Computed values

Task: estimate the rev-vdW-DF2//r²SCAN+rVV10 result for the reaction ZnCl2* → Zn vacancy + ZnCl2(g) at a top Zn atom (originally bonded to 5 F) on ZnF2(110) slab (1.65 nm² surface cell) (remark: not checked against measurements; a state may be metastable).
Answer: energy cost of releasing the etch product from the surface into the gas phase 2.43 eV

Q: What does r²SCAN+rVV10//rev-vdW-DF2 give for H2* + F* → HF* + H* on TaSi2 (10-12), Si-terminated surface (remark: the same calculation in rev-vdW-DF2 missed its lab check; DFT didn't follow the whole path)?
A: The reaction barrier referenced to the separately adsorbed reactants is 1.06 eV.

Task: estimate the r²SCAN+rVV10 result for the reaction [C4H4N]* + MoO2Cl2 → Cl* + [C4H4N]MoO2Cl at a full inhibitor layer of pyrrole (bound by pyrrole + OH* → C4H4N* + H2O; 2.7 per nm²) on OH-terminated amorphous Al2O3 (7.2 OH nm⁻²) (1.11 nm² supercell) (remark: one patch of a glass that a learned potential made; the slab has a lower form).
Answer: atoms-in-molecules (AIM) charge of the reacting Al atom at the transition state 2.57 e, atoms-in-molecules (AIM) charge of the reacting N atom at the transition state -1.45 e, atoms-in-molecules (AIM) charge of the reacting Mo atom at the transition state 2.41 e and atoms-in-molecules (AIM) charge of the reacting Cl atom at the transition state -0.77 e

Q: What does LAK on r²SCAN geometries give for an O atom (bonded to 2 In and 2 Ga; 3.56 Å from the defect) at interstitial H (charge +1; as a hydroxyl; nearest metals Ga at 2.5 Å, Zn at 2.7 Å, In at 2.8 Å, Ga at 3.4 Å and Ga at 3.4 Å) in amorphous In-Ga-Zn oxide (In:Ga:Zn = 1:3:2) (remark: such values missed their lab check; a learned potential made the glass)?
A: The nuclear quadrupole coupling constant C_Q of ¹⁷O is -2.18 MHz.

Q: What does optB88-vdW//r²SCAN+rVV10 give for the reaction O-H* + HfCp2Cl2 → O-Hf(C5H5)Cl2* + CpH (HfCp2Cl2 = dichlorobis(cyclopentadienyl)hafnium) at a full inhibitor layer of acetic acid (bound by AcOH + OH* → C2H3O2* + H2O; 3.4 per nm²) on OH-terminated amorphous SiO2 (4.1 OH nm⁻²) (1.45 nm² supercell) (remark: not checked against measurements; a spectator ligand has slipped on or left its metal; one patch of a glass that a learned potential made; the slab has a lower form)?
A: The apparent barrier (transition state vs. separated reactants) is 2.26 eV, the reaction barrier from the adsorbed state is 3.42 eV, the ΔETS, inhibited minus uninhibited surface, each at its best site is 2.34 eV and the reaction energy to the adsorbed products, relative to the separated reactants is 0.93 eV.

Q: What does r²SCAN ΔSCF on r²SCAN+rVV10 geometries give for a surface Mo atom (bonded to 10 Mo, and to F of the adsorbate; level with the adsorbate-free surface's top heavy atom; one of 7 alike) beside reacted ClF3 (split into Cl (on Mo) and 3 × F (on Mo)) on bare Mo(110) (coverage 0.89 per nm²) (remark: its lab check passed, but had no case like this; other products may be lower)?
A: The Mo 3d5/2 core-electron binding energy (CEBE) from EF on a scale anchored to one measured line is 227.86 eV, the Mo 3d5/2 core-level shift with respect to the substrate line is -0.03 eV, the initial-state component of the Mo 3d5/2 binding energy shift with respect to the substrate line is 0.06 eV and the final-state component of the Mo 3d5/2 CLS (referenced to the substrate line) is -0.09 eV.

Q: What does ωB97M-V/SMD//B3LYP-D4 with no outer waters give for [Fe(C6H5N3)(H2O)5]2+ in water (octahedral, quintet, ligand bound by 1 ring N, protonated at ring N; ligand, in any protonation state: benzotriazole)?
A: The Fe-N(ring) bond order (Wiberg) is 0.20, the Fe–Ow Wiberg bond index (min) is 0.15 and the maximum Fe–OH₂ Wiberg bond index is 0.16.

Task: estimate the DFT-r2SCAN result for a Ga atom (neighbours O at 1.83, 1.84, 1.84 and 1.92 Å; nearest metal Zn at 2.74 Å) in amorphous Ga-Zn-O with Ga:Zn = 1:1 (non-defective cell, melt-quench realization 2) (remark: not checked against measurements; a learned potential made the glass).
Answer: initial-state Ga 1s core-level binding energy shift relative to the Ga average in the defect-free film 0.05 eV

Task: estimate the B2GP-PLYP-D3(BJ)//ωB97X-D3(BJ) result for the gas-phase dissociative electron attachment e⁻ + GeH2(NH3) → GeH2⁻ + NH3 (remark: not checked against measurements).
Answer: thermodynamic energy threshold E_thr at 0 K -0.11 eV

Q: What does r²SCAN+rVV10 give for a coherent epitaxial Fe film on Rh(110)?
A: The coherency strain relative to fcc (110) with the same volume per atom (tensile positive) is 5.3 %.

Task: estimate the ωB97X-D3(BJ) result for an intermediate formed en route from Ir(CH2CHCH2)(CO)3 and SiH4 to Ir(SiH3)(CO)3 and CH3CHCH2 in the gas phase (multiplicity 1, with Ir–C (breaking) and Ir–Si (forming) as its only reacting bonds).
Answer: d(H–C) for the bond formed by the reaction 2.61 Å and H-C Mayer bond order (bond formed by the reaction) 0.03

Task: estimate the DD-PBE0 on HSE06 geometries result for interstitial manganese (Mn_i) in diamond cubic Si (Fd-3m) (charge +2, spin 5/2, about Td symmetry, nucleus: Si with 4 Si at 2.35 Å, 4.82 Å from the atom with the most spin, mean of 4 alike) (remark: the isotropic part lacks core polarization).
Answer: ²⁹Si Fermi contact term -1.88 MHz and ²⁹Si anisotropic HFCC A_aniso (A∥ = A_iso + 2A_aniso) -0.81 MHz

Q: What does r²SCAN+rVV10 with PBEsol's Born charges and ε∞ give for rutile TiO2 with 1 Al for Ti and 1 Ta for Ti in 16 formula units (lowest arrangement found, stress-free, space group Fmmm, the ideal rutile cell's axes a ≤ b, single domain at 0 K and fixed strain) (remark: this method missed its lab check; functionals disagree over twofold along one direction; undoped rutile TiO2 comes out much too soft)?
A: The minimum principal static relative permittivity is 181, the middle eigenvalue of ε_static is 215 and the largest principal static dielectric constant is 259.

Q: What does LC-ωPBE-D3(BJ)/SMD//B3LYP-D4 with no outer waters give for the aqueous conversion of [Zr(C2F3O2)(OH)3(H2O)2] (distorted octahedral, singlet, ligand bound by 1 carboxyl O) to [Zr(C2F3O2)(OH)3(H2O)3] (pentagonal bipyramidal, singlet, ligand bound by 1 carboxyl O) (balanced by liquid water; ligand, in any protonation state: trifluoroacetate) (remark: not checked against measurements)?
A: The ΔG° at 25 °C is 45.3 kJ/mol.

Q: What does r²SCAN+rVV10 give for SiH2Cl2/(2×2)-O/Ir(111) with a quarter monolayer of fcc-site O (intact molecule, surface coverage 0.98 nm^-2) (remark: at best metastable, as a reacted form is lower in r2SCAN+rVV10)?
A: The shortest interfacial H-Ir bond, adsorbate H to substrate Ir is 1.75 Å, the largest adsorption-induced change in Si-H bond length is 0.077 Å and the largest adsorption-induced change in Si-Cl bond length is -0.021 Å.

Q: What does r²SCAN+rVV10//rev-vdW-DF2 give for the reaction Ru(tmm)(CO)3* → Ru(tmm)(CO)2* + CO* on Ru(0001) precovered with 7.5 H per nm² (1.59 nm² cell, tmm: trimethylenemethane) (remark: the same calculation in rev-vdW-DF2 missed its lab check on clean surfaces' barriers; no saddle, as the path falls straight to the products)?
A: The E_max(proposed path) − E(gas-phase reactant) is -3.63 eV.

Q: What does ωB97M(2)//PBE0-D3(BJ) give for the gas-phase reaction SeEt2 + NH3 → SeEt(NH2) + C2H6 (remark: not checked against measurements)?
A: The ΔH_rxn at 298 K is 39.0 kJ/mol.

Task: estimate the DFT-r2SCAN result for an O vacancy near the interface of amorphous Al2O3 on amorphous InGa3Zn2O8 (1.9 Å into the amorphous Al2O3 from interface 1, at a site bonded to 2 Al + 1 Ga) (remark: one site in one model; shallow levels aren't counted; a nearby site is lower; a lower state of another sort isn't counted; a lower structure may be missing).
Answer: equilibrium charge state over the entire bandgap of amorphous InGa3Zn2O8 2 e

Task: estimate the DFT-r2SCAN result for an O atom (bonded to 2 Ga and 1 Zn; 3.77 Å from the defect) at interstitial H (charge +1; as a hydroxyl; nearest metals Zn at 2.5 Å, In at 2.6 Å, Zn at 2.6 Å, Ga at 2.7 Å and Zn at 2.9 Å) in amorphous InGaZnO4 of low density (5.53 g/cm³) (remark: such values missed their lab check; a learned potential made the glass; the structure isn't a minimum in HSE06; includes a lasting rearrangement of the glass).
Answer: nuclear quadrupole coupling constant C_Q of ¹⁷O 6.24 MHz and electric field gradient asymmetry parameter 0.30

Task: estimate the ωB97X-D3(BJ) result for gaseous SnMe3(dmp) (name: (3-dimethylaminopropyl)trimethyltin).
Answer: Hirshfeld atomic charge of Sn 0.49 e, least positive Hirshfeld charge on one methyl ligand -0.16 e, highest Hirshfeld charge on any one methyl ligand -0.14 e and Hirshfeld charge on the 3-dimethylaminopropyl ligand -0.04 e

Task: estimate the DFT-PBEsol result for the band of the rock of CH3 bonded to O (mixed with the bend of NH bonded to two Si; 7 modes per cell) at the reacting site after the step N-H* + Hf(OMe)4 → N-Hf(OMe)3* + MeOH on (0001)-oriented β-Si3N4 with 6.0 NH2 and 6.0 NH surface species per nm² (cell area 1.5 nm²) (remark: not checked against measurements; the product may have lower forms; rough, from few k-points).
Answer: IR intensity per cell summed over both in-plane directions 480 km/mol

Q: What does r²SCAN+rVV10 give for wurtzite GaN with Sc on 33.3% of the cation sites ((0001) film at -2% biaxial strain, one quasi-random Ga32Sc16N48 cell, lowest unconstrained path found for polarization reversal in 48 formula units) (remark: not checked against measurements)?
A: The switching barrier Eb is 93.1 meV per formula unit.

Q: What does DFT-r2SCAN give for an O atom (bonded to 4 In; 2.71 Å from the defect) at an O vacancy (charge 0; the missing O was bonded to 4 In; nearest metals In at 1.6 Å, In at 1.8 Å, In at 2.4 Å, In at 2.5 Å and In at 3.7 Å) in amorphous In2O3 (remark: such values missed their lab check; a learned potential made the glass)?
A: The nuclear quadrupole coupling constant C_Q of ¹⁷O is 2.98 MHz and the electric field gradient asymmetry parameter is 0.53.

Task: estimate the RPBE//rev-vdW-DF2 result for splitting of chemisorbed CH2OH into adsorbed CHOH and a hydrogen adatom on Si-terminated NiSi2(111) (remark: not checked against measurements).
Answer: reaction energy E_rxn, non-interacting separate adsorbates 0.93 eV